First-principles data

Al2GaInN4 (space group P-42m), Pb_Ga center, on 1 of 4 sublattice sites
functional: PBEsol+D3
net spin moment of the cell: 0.926 μB
largest spin moment on one atom: 0.229 μB

Hf3S5Se3Zr (space group Cm)
functional: PBE+D3(BJ)
formation energy: -1.6 eV/atom

Ga2AlAs3 (space group Cmc21)
functional: DFT (PBEsol)
formation energy: -0.3 eV/atom

MoSeTe (space group R3m), freestanding sheet, 3-layer
functional: HSE06@PBE
theoretical smallest direct gap: 0.786 eV

wurtzite AlN, neutral V_Al center, Al-rich environment, 36 atoms per supercell
functional: PET-OMat-S (machine-learned potential)
formation energy: 9.5 eV

PtCu (space group R-3m), (10-11) surface, 4.6 Å film
functional: DFT (LDA)
mean distance to the nearest neighbour: 2.439 Å
distance between the film's outermost nuclei: 3.147 Å
shortest distance between two atoms: 2.381 Å

CoGeIrSi(100) surface (space group P2_1), slab thickness = 9.4 Å
functional: revPBE
work function: 4.5 eV

TaNb5N10 (space group Cm)
functional: DFT (PBE)
hole mass (harmonic mean over directions): 0.554 m_e

Al6AuCuLa2 (space group P4mm)
functional: DFT (PBEsol)
lattice constant a: 4.307 Å
lattice constant c: 10.69 Å
density: 5.863 g/cm³
mean distance to the nearest neighbour: 2.618 Å
mean distance from Cu to its 5 nearest neighbours: 2.447 Å

Ag2Li2Sc (space group C2/m)
functional: DFT (PBEsol)
formation energy: -0.2 eV/atom

NbO5V (space group Cc), Cl_O center (site 5 of 5), on 1 of 20 sublattice sites
functional: DFT (r2SCAN)
net spin moment of the cell: 1 μB
largest spin moment on one atom: 0.555 μB

Au (space group Fm-3m), Fe substituting for Au, 1 in 27
functional: MS2
remark: doubtful
density of states within about 0.4 eV of the Fermi level: 0.352 states/eV per atom

CrN (space group I4/mmm), O substituting for N, 1 in 16
functional: r²SCAN+rVV10
net spin moment of the cell: 0.023 μB
largest spin moment on one atom: 2.300 μB

O8Si2SnTi (space group P3)
functional: optB86b-vdW
theoretical band gap: 3.5 eV

AgO (space group P4_2/mmc), N_O center, 12.5% N substitution
functional: DFT (r2SCAN)
density of states within about 0.4 eV of the Fermi level: 0.436 states/eV per atom

Ge2W(100) surface (space group I4/mmm), slab thickness = 6.6 Å
functional: DFT (r2SCAN)
surface energy: 2.1 J/m2